Simulation summary

[r2SCAN+rVV10] Sr2SnS3 in No. 15, (0 0 1) surface, d_slab = 11.9 Å: CBM depth below vacuum = 1.50 eV
[DFT-LDA] ordered Cd0.2Zn0.8Se0.8Te0.2 in No. 44, (0 1 0) surface, d_slab = 4.1 Å: CBM depth below vacuum = 3.60 eV
[GGA-PBEsol] ordered HfS1.6Se0.4, Se_S⁰ defect (site 2 of 4) in a sheet, supercell of 30 atoms: CBM depth below vacuum = 5.16 eV
[r2SCAN meta-GGA] MgYAlGe2 in P3m1, (11-20) surface, 4.2 Å film: CBM depth below vacuum = 3.46 eV
[HSE12] Pb4SnSe5 in No. 12, (1 0 0) surface, d_slab = 18.6 Å: CBM depth below vacuum = 3.73 eV
[GGA-PBEsol] ThNF (thorium nitride fluoride) in No. 166, (10-10) surface, d_slab = 5.7 Å: CBM depth below vacuum = 3.15 eV
[r2SCAN meta-GGA] Na2BaSiSe4 in No. 121, (1 0 0) surface, d_slab = 7.4 Å: CBM depth below vacuum = 3.30 eV
[HSE06 hybrid DFT] RbCl2 in I4/mmm, (100) surface, 6.7 Å film: CBM depth below vacuum = 2.93 eV